Crystal, System, Functional, Remark, Result
Mo(N(CH3)2)4* → Mo(CH3NCH2)(N(CH3)2)3* + H* on Si-precovered Mo(321) (5.4 Si/nm²), periodic surface cell of 1.67 square nanometres, harmonic transition-state theory on optB88-vdW//rev-vdW-DF2, "the same calculation in rev-vdW-DF2 missed its lab check on clean surfaces' barriers; may be too fast, as any rise to the separated fragments isn't counted", log10 of the forward rate constant in s⁻¹ (200 °C) 7.6; log10 of the forward rate constant in s⁻¹ (300 °C) 8.6; log10 of the forward rate constant in s⁻¹ (400 °C) 9.3; log10 of the reaction probability per collision from the gas (300 °C) 0.0
Al(C2H5)3I* → Al(C2H5)3* + I* on the Al-terminated D0₂₃ ZrAl3(110) surface, -, harmonic transition-state theory on RPBE//rev-vdW-DF2, "only an estimate, as no saddle converged", "log10 of the forward rate constant in s⁻¹ (200 °C) 5.2; log10 of the forward rate constant in s⁻¹ (300 °C) 6.5; log10 of the forward rate constant in s⁻¹ (400 °C) 7.4; log10 of the backward rate constant in s⁻¹ (300 °C, per site at unit coverages) 6.0"
reaction Rh(EtCp)(cod)* → Rh(cyclo[CH2CH2CHCHCH2CHCHCH])(EtCp)* + H* on Rh(111) precovered with 7.6 O per nm², "1.57 nm² cell, cod: 1,5-cyclooctadiene", harmonic transition-state theory on r2SCAN+rVV10//rev-vdW-DF2, "the same calculation in rev-vdW-DF2 missed its lab check on clean surfaces' barriers; includes a transfer of charge that depends on the cell, and is probably overstated; the layer has a lower arrangement that the search missed; the layer rearranges into a higher form than its reference, and a lower one may exist; the search may have missed a lower arrangement of the layer; the slab's lower magnetic state isn't used; may be too fast, as any rise to the separated fragments isn't counted", log10 of the forward rate constant in s⁻¹ (200 °C) 6.0; log10 of the forward rate constant in s⁻¹ (300 °C) 7.1; log10 of the forward rate constant in s⁻¹ (400 °C) 7.8
reaction Ni(EtCp)2* + H* → Ni(EtCp)* + EtCpH* on Al-terminated Ni2Al3(10-11), EtCpH: 1-ethylcyclopentadiene, harmonic transition-state theory on optB88-vdW//rev-vdW-DF2, "the same calculation in rev-vdW-DF2 missed its lab check on barriers; the path may rise further; only an estimate, as no saddle converged", "log10 of the forward rate constant in s⁻¹ (200 °C, per site at unit coverages) 2.0; log10 of the forward rate constant in s⁻¹ (300 °C, per site at unit coverages) 3.9; log10 of the forward rate constant in s⁻¹ (400 °C, per site at unit coverages) 5.1; log10 of the backward rate constant in s⁻¹ (300 °C, per site at unit coverages) -20.2"
Ir(acac)(CO)2(a) → Ir(CH3C(O)CC(CH3)O)(CO)2(a) + H(a) over Ir(111) with 3.7 nm⁻² of preadsorbed NH, "1.61 nm² cell, acac: acetylacetonate", harmonic transition-state theory on rev-vdW-DF2, "this method missed its lab check on clean surfaces' barriers; the layer has a lower arrangement that the search missed; the barrier may be far too high, as the path may not begin at the reactant's lowest pose; the search may have missed a lower arrangement of the layer; may be too fast, as any rise to the separated fragments isn't counted", "log10 of the forward rate constant in s⁻¹ (200 °C) 2.9; log10 of the forward rate constant in s⁻¹ (300 °C) 4.6; log10 of the forward rate constant in s⁻¹ (400 °C) 5.8; log10 of the reaction probability per collision from the gas (300 °C, if the layer doesn't block it) 0.0"
reaction N2H4* → 2 NH2* on Ru(10-15) precovered with 2.2 tmm per nm², "1.35 nm² cell, tmm: trimethylenemethane", harmonic transition-state theory on r2SCAN+rVV10//rev-vdW-DF2, the same calculation in rev-vdW-DF2 missed its lab check on clean surfaces' barriers; the layer rearranges into a lower form than its reference; the layer has a lower arrangement that the search missed; counts from the reactant's rearranged layer; the search may have missed a lower arrangement of the layer, log10 of the forward rate constant in s⁻¹ (200 °C) 8.0; log10 of the forward rate constant in s⁻¹ (300 °C) 8.9; log10 of the forward rate constant in s⁻¹ (400 °C) 9.6
reaction Co(CH2CHCH2)(CO)3* → Co(CH2CHCH2)(CO)2* + CO* on Co/Si-terminated CoSi(100) precovered with 15.4 H per nm², periodic surface cell of 1.56 square nanometres, harmonic transition-state theory on rev-vdW-DF2, "this method missed its lab check on clean surfaces' barriers; an adsorbed state may be short-lived; may be too fast, as any rise to the separated fragments isn't counted", log10 of the forward rate constant in s⁻¹ (200 °C) 8.8; log10 of the forward rate constant in s⁻¹ (300 °C) 9.7; log10 of the forward rate constant in s⁻¹ (400 °C) 10.3
reaction Al(dmap)(CH3)* → Al(CH3)* + dmap* on Al-terminated NiAl(100), dmap: 1-dimethylamino-2-propoxide, harmonic transition-state theory on r2SCAN+rVV10//rev-vdW-DF2, "the same calculation in rev-vdW-DF2 missed its lab check on barriers; the barrier may be far too high, as the path may not begin at the reactant's lowest pose; DFT didn't follow the whole path", "log10 of the forward rate constant in s⁻¹ (200 °C) 6.3; log10 of the forward rate constant in s⁻¹ (300 °C) 7.5; log10 of the forward rate constant in s⁻¹ (400 °C) 8.3; log10 of the backward rate constant in s⁻¹ (300 °C, per site at unit coverages) 1.8"
MoOBr2(ads) → MoOBr(ads) + Br(ads) on Si-terminated Mo5Si3(110), -, harmonic transition-state theory on optB88-vdW//rev-vdW-DF2, the same calculation in rev-vdW-DF2 missed its lab check on barriers, "log10 of the forward rate constant in s⁻¹ (200 °C) 3.6; log10 of the forward rate constant in s⁻¹ (300 °C) 5.4; log10 of the forward rate constant in s⁻¹ (400 °C) 6.6; log10 of the backward rate constant in s⁻¹ (300 °C, per site at unit coverages) 3.4"
surface reaction Mo(N(CH3)2)4(NH3)* → Mo(N(CH3)2)4* + NH3* on β-Mo2N(001) with mixed Mo/N termination, -, harmonic transition-state theory on rev-vdW-DF2, "this method missed its lab check on barriers; the barrier may be far too high, as the path may not begin at the reactant's lowest pose; no saddle, as the path falls straight to the products; further bonds break past the saddle", log10 of the forward rate constant in s⁻¹ (200 °C) 10.2; log10 of the forward rate constant in s⁻¹ (300 °C) 10.7; log10 of the forward rate constant in s⁻¹ (400 °C) 11.1
reaction TiBr4* → TiBr3* + Br* on Al-terminated γ-TiAl(110) precovered with 6.6 C2H5 per nm², periodic surface cell of 1.37 square nanometres, harmonic transition-state theory on r2SCAN+rVV10//rev-vdW-DF2, "the same calculation in rev-vdW-DF2 missed its lab check on clean surfaces' barriers; the surface itself rearranges; the energy of spin polarization is rev-vdW-DF2's; the program warned about an electronic state; the barrier may be too high, as the path starts above the reactants' lowest state; the layer rearranges into a higher form than its reference, and a lower one may exist; may include a further rebuilding of the surface; the slab's lower magnetic state isn't used; may be too fast, as any rise to the separated fragments isn't counted", log10 of the forward rate constant in s⁻¹ (200 °C) -9.7; log10 of the forward rate constant in s⁻¹ (300 °C) -5.8; log10 of the forward rate constant in s⁻¹ (400 °C) -3.1
the reaction Hf(N(CH3)2)4(NH2)* + H* → Hf(N(CH3)2)3(NH2)* + HN(CH3)2* on Hf/N-terminated HfN(100), -, harmonic transition-state theory on optB88-vdW//rev-vdW-DF2, the same calculation in rev-vdW-DF2 missed its lab check on barriers; a much lower path may exist, "log10 of the forward rate constant in s⁻¹ (200 °C, per site at unit coverages) -9.7; log10 of the forward rate constant in s⁻¹ (300 °C, per site at unit coverages) -5.7; log10 of the forward rate constant in s⁻¹ (400 °C, per site at unit coverages) -2.9; log10 of the backward rate constant in s⁻¹ (300 °C, per site at unit coverages) -3.8"